Simulation summary

Q: What does r²SCAN give for F7Fe2KNa in No. 44?
A: The net magnetization is 0.06 μB/atom.

Q: What does vdW-DF-C09 give for Fe6Ge3LuSi3 in No. 187?
A: The net magnetization is 0.51 μB/atom.

Task: estimate the RPBE result for CoMnS in No. 216 (pressure: 6 GPa).
Answer: net magnetization 1.33 μB/atom

Task: estimate the PBE result for GdLiOS in No. 129 (biaxially strained by -1% in the (001) plane).
Answer: net magnetization 1.75 μB/atom